First-principles data

D03 Fe3Ga (Fm-3m) by LDA (VWN) (remark: doubtful: the average over energy may be far from the value at the Fermi level itself, and can even change the other way) => N(E) within ~0.4 eV of EF 1.077 states/eV per atom, spin polarisation in the vicinity of the Fermi level -16.51 %
Ba6RhSb2 (P31m), neutral hydrogen interstitial, 27-atom cell by rev-vdW-DF2 => N(E) within ~0.4 eV of EF 0.792 states/eV per atom
AlCr5V6 (C2/m), titanium on the vanadium site (next to 1 Al, 7 Cr and 6 V), 1 in 12 by r²SCAN-L => N(E) within ~0.4 eV of EF 0.995 states/eV per atom
W3Ru (Pm-3n), Nb substituting for W, 1 in 24 by MS0 => N(E) within ~0.4 eV of EF 0.920 states/eV per atom
La6Rh2CoPt (R3), Pd substituting for Rh (next to 1 Co and 6 La), 1 in 8 by r²SCAN+SOC => N(E) within ~0.4 eV of EF 0.722 states/eV per atom
AsGa2In4N5 (P1), silicon on the gallium site (4-fold site), 1 in 4 by r²SCAN+SOC => N(E) within ~0.4 eV of EF 0.112 states/eV per atom
Au3In4 (C2/m) by DFT (LDA) => N(E) within ~0.4 eV of EF 0.376 states/eV per atom
Fe2HfO9Sr3 (P-3m1) by PBEsol+U => N(E) within ~0.4 eV of EF 0.256 states/eV per atom, spin polarisation in the vicinity of the Fermi level 25.13 %, largest on-site spin moment 3.699 μB
Zr4GaPN2 (P-6m2), neutral Ga-on-N antisite, 32-atom cell by DFT (r2SCAN) => N(E) within ~0.4 eV of EF 0.281 states/eV per atom
AgCu2Ni4 (Amm2) by DFT (r2SCAN) => N(E) within ~0.4 eV of EF 0.849 states/eV per atom, spin polarisation in the vicinity of the Fermi level -65.19 %, largest on-site spin moment 0.720 μB, Ni4Cu3–Ni4Ag3 mixing energy (I4/mmm endmembers as reference) 35.12 meV atom⁻¹
NbS6Sn2 (C2/m) by HISS => N(E) within ~0.4 eV of EF 0.163 states/eV per atom
C5Hf2Nb3 (C2/m), tungsten on the niobium site (site 2 of 2), 1 in 9 by hybrid DFT (HSE06) => N(E) within ~0.4 eV of EF 0.231 states/eV per atom
Ni6SnZn (P-6m2), neutral zinc on the nickel site (site 1 of 2), 24-atom cell by HISS => N(E) within ~0.4 eV of EF 0.206 states/eV per atom, largest on-site spin moment 0.838 μB
Cu2FeMnTe4 (P-42m) by WC (remark: not the ground state) => N(E) within ~0.4 eV of EF 0.689 states/eV per atom, spin polarisation in the vicinity of the Fermi level -2.46 %, largest on-site spin moment 3.468 μB
In3Pd13 (Amm2), gallium on the indium site (next to 1 In and 11 Pd), 1 in 6 by r²SCAN+D3(BJ) => N(E) within ~0.4 eV of EF 0.757 states/eV per atom
Sc3Zr (P-6m2), hafnium on the zirconium site, 1 in 9 by r²SCAN+SOC => N(E) within ~0.4 eV of EF 1.512 states/eV per atom
Au6In2Sn (C2/m) by DFT (r2SCAN) => N(E) within ~0.4 eV of EF 0.319 states/eV per atom
Ag15AuIn4 (P4/mmm), gallium on the indium site (site 2 of 2), 1 in 8 by DFT (r2SCAN) => N(E) within ~0.4 eV of EF 0.294 states/eV per atom
La5Mg6Sr (Immm) by DFT (PBEsol) => N(E) within ~0.4 eV of EF 1.020 states/eV per atom, Hill-averaged shear modulus GH 19.99 GPa, VRH Young's modulus 50.09 GPa, Hill-averaged Poisson ratio 0.253, longitudinal wave velocity of the polycrystalline aggregate 3.793 km s⁻¹, polycrystalline transverse sound velocity 2.181 km s⁻¹
MgHfBi (I4/mmm) by AM05 => N(E) within ~0.4 eV of EF 0.457 states/eV per atom
K3Ta2PbO9 (P-3m1), neutral K vacancy (site 1 of 2), 30-atom cell by HISS => N(E) within ~0.4 eV of EF 0.452 states/eV per atom
Cu5Ni3Pt2 (P-6m2), gold on the platinum site, 16.7% Au by DFT (PBEsol) => N(E) within ~0.4 eV of EF 1.003 states/eV per atom, largest on-site spin moment 0.162 μB
Sc4Se3Si (I4/mmm), neutral silicon on the selenium site (site 2 of 2), 32-atom cell by hybrid DFT (HSE06) => N(E) within ~0.4 eV of EF 0.279 states/eV per atom
AlMg4Pt5 (P4/mmm), neutral magnesium on the aluminum site, 40-atom cell by BEEF-vdW => N(E) within ~0.4 eV of EF 0.249 states/eV per atom